{"compound": "ZrCoP", "space_group": "Pnma", "method": "DFT (r2SCAN)", "opaque-surface solar absorptance α_sol [%]": 46, "daylight transmittance of a 10 nm film [%]": 22, "energy width ΔE of the hyperbolic window [eV]": 0.00, "average interband contribution to Im(ε) in the 800–2500 nm range": 31}
{"compound": "tetragonal Ba2V2O5", "space_group": "P4/mmm, No. 123", "method": "r2SCAN+U", "opaque-surface solar absorptance α_sol [%]": 83, "daylight transmittance of a 10 nm film [%]": 89, "energy width ΔE of the hyperbolic window [eV]": 0.00, "average interband contribution to Im(ε) in the 800–2500 nm range": 4.3}
{"compound": "monoclinic Na2Ag2HfTe4", "space_group": "C2/m, No. 12", "method": "r2SCAN+rVV10", "opaque-surface solar absorptance α_sol [%]": 66, "daylight transmittance of a 10 nm film [%]": 39, "energy width ΔE of the hyperbolic window [eV]": 0.00, "average interband contribution to Im(ε) in the 800–2500 nm range": 2.4}
{"compound": "tetragonal LaCuPF", "space_group": "P4/nmm, No. 129", "method": "DFT (r2SCAN)", "opaque-surface solar absorptance α_sol [%]": 64, "daylight transmittance of a 10 nm film [%]": 35, "energy width ΔE of the hyperbolic window [eV]": 0.00, "average interband contribution to Im(ε) in the 800–2500 nm range": 3.8}
{"compound": "tetragonal Ta4N5", "space_group": "I4/m, No. 87", "method": "DFT (r2SCAN)", "opaque-surface solar absorptance α_sol [%]": 36, "daylight transmittance of a 10 nm film [%]": 20, "energy width ΔE of the hyperbolic window [eV]": 0.81, "average interband contribution to Im(ε) in the 800–2500 nm range": 10}
{"compound": "trigonal Sr3Fe2NbO9", "space_group": "P-3m1, No. 164", "method": "r2SCAN+U", "opaque-surface solar absorptance α_sol [%]": 80, "daylight transmittance of a 10 nm film [%]": 84, "energy width ΔE of the hyperbolic window [eV]": 0.00, "average interband contribution to Im(ε) in the 800–2500 nm range": 5.9}
{"compound": "tetragonal CdGeBi2", "space_group": "I-42d, No. 122", "method": "r2SCAN+rVV10", "opaque-surface solar absorptance α_sol [%]": 54, "daylight transmittance of a 10 nm film [%]": 28, "energy width ΔE of the hyperbolic window [eV]": 0.00, "average interband contribution to Im(ε) in the 800–2500 nm range": 22}
{"compound": "rhombohedral CsUSeS", "space_group": "R3m, No. 160", "method": "r2SCAN+rVV10", "opaque-surface solar absorptance α_sol [%]": 81, "daylight transmittance of a 10 nm film [%]": 89, "energy width ΔE of the hyperbolic window [eV]": 0.00, "average interband contribution to Im(ε) in the 800–2500 nm range": 4.2}
{"compound": "orthorhombic BaPt", "space_group": "Cmcm, No. 63", "method": "DFT (r2SCAN)", "opaque-surface solar absorptance α_sol [%]": 56, "daylight transmittance of a 10 nm film [%]": 34, "energy width ΔE of the hyperbolic window [eV]": 0.00, "average interband contribution to Im(ε) in the 800–2500 nm range": 15}
{"compound": "orthorhombic SbSe", "space_group": "Imm2, No. 44", "method": "r2SCAN+rVV10", "opaque-surface solar absorptance α_sol [%]": 53, "daylight transmittance of a 10 nm film [%]": 28, "energy width ΔE of the hyperbolic window [eV]": 0.00, "average interband contribution to Im(ε) in the 800–2500 nm range": 20}
{"compound": "LaSbP2", "space_group": "Cm", "method": "DFT (r2SCAN)", "opaque-surface solar absorptance α_sol [%]": 53, "daylight transmittance of a 10 nm film [%]": 26, "energy width ΔE of the hyperbolic window [eV]": 0.00, "average interband contribution to Im(ε) in the 800–2500 nm range": 12}
{"compound": "Ag6(BO4)(SO4)", "space_group": "I41/amd", "method": "DFT (r2SCAN)", "opaque-surface solar absorptance α_sol [%]": 81, "daylight transmittance of a 10 nm film [%]": 82, "energy width ΔE of the hyperbolic window [eV]": 0.23, "average interband contribution to Im(ε) in the 800–2500 nm range": 3.2}
{"compound": "Mg4InBi", "space_group": "P4/mmm", "method": "DFT (r2SCAN)", "opaque-surface solar absorptance α_sol [%]": 49, "daylight transmittance of a 10 nm film [%]": 12, "energy width ΔE of the hyperbolic window [eV]": 0.00, "average interband contribution to Im(ε) in the 800–2500 nm range": 5.1}
{"compound": "orthorhombic ordered Ba0.5Sr0.5Pt", "space_group": "Amm2, No. 38", "method": "DFT (r2SCAN)", "opaque-surface solar absorptance α_sol [%]": 56, "daylight transmittance of a 10 nm film [%]": 35, "energy width ΔE of the hyperbolic window [eV]": 0.00, "average interband contribution to Im(ε) in the 800–2500 nm range": 19}
{"compound": "BaBiSb", "space_group": "P21/m", "method": "r2SCAN+rVV10", "opaque-surface solar absorptance α_sol [%]": 53, "daylight transmittance of a 10 nm film [%]": 25, "energy width ΔE of the hyperbolic window [eV]": 0.00, "average interband contribution to Im(ε) in the 800–2500 nm range": 17}
{"compound": "Ca5Sn2", "space_group": "Cccm", "method": "DFT (r2SCAN)", "opaque-surface solar absorptance α_sol [%]": 52, "daylight transmittance of a 10 nm film [%]": 23, "energy width ΔE of the hyperbolic window [eV]": 0.00, "average interband contribution to Im(ε) in the 800–2500 nm range": 11}
{"compound": "NaCdBi", "space_group": "P63mc", "method": "r2SCAN+rVV10", "opaque-surface solar absorptance α_sol [%]": 53, "daylight transmittance of a 10 nm film [%]": 19, "energy width ΔE of the hyperbolic window [eV]": 0.00, "average interband contribution to Im(ε) in the 800–2500 nm range": 7.2}
{"compound": "monoclinic Ba4GeSI2", "space_group": "P2/m, No. 10", "method": "r2SCAN+rVV10", "opaque-surface solar absorptance α_sol [%]": 77, "daylight transmittance of a 10 nm film [%]": 65, "energy width ΔE of the hyperbolic window [eV]": 0.00, "average interband contribution to Im(ε) in the 800–2500 nm range": 3.8}
{"compound": "monoclinic Ba3Ag2Bi4", "space_group": "C2/m, No. 12", "method": "r2SCAN+rVV10", "opaque-surface solar absorptance α_sol [%]": 53, "daylight transmittance of a 10 nm film [%]": 29, "energy width ΔE of the hyperbolic window [eV]": 0.00, "average interband contribution to Im(ε) in the 800–2500 nm range": 23}
{"compound": "NiTeF2", "space_group": "R-3m", "method": "r2SCAN+U+rVV10", "opaque-surface solar absorptance α_sol [%]": 40, "daylight transmittance of a 10 nm film [%]": 62, "energy width ΔE of the hyperbolic window [eV]": 2.15, "average interband contribution to Im(ε) in the 800–2500 nm range": 0.00}
{"compound": "orthorhombic BaSrCuGe2Si", "space_group": "Fmmm, No. 69", "method": "DFT (r2SCAN)", "opaque-surface solar absorptance α_sol [%]": 57, "daylight transmittance of a 10 nm film [%]": 29, "energy width ΔE of the hyperbolic window [eV]": 0.00, "average interband contribution to Im(ε) in the 800–2500 nm range": 16}
{"compound": "orthorhombic CaAg2SiTe4", "space_group": "I222, No. 23", "method": "r2SCAN+rVV10", "opaque-surface solar absorptance α_sol [%]": 68, "daylight transmittance of a 10 nm film [%]": 50, "energy width ΔE of the hyperbolic window [eV]": 0.00, "average interband contribution to Im(ε) in the 800–2500 nm range": 0.61}
{"compound": "rhombohedral titanium monofluoride", "space_group": "R-3m, No. 166", "method": "r2SCAN+U+rVV10", "opaque-surface solar absorptance α_sol [%]": 63, "daylight transmittance of a 10 nm film [%]": 37, "energy width ΔE of the hyperbolic window [eV]": 0.00, "average interband contribution to Im(ε) in the 800–2500 nm range": 6.0}
{"compound": "La4Sn2C", "space_group": "I4/mmm", "method": "DFT (r2SCAN)", "opaque-surface solar absorptance α_sol [%]": 55, "daylight transmittance of a 10 nm film [%]": 33, "energy width ΔE of the hyperbolic window [eV]": 0.00, "average interband contribution to Im(ε) in the 800–2500 nm range": 20}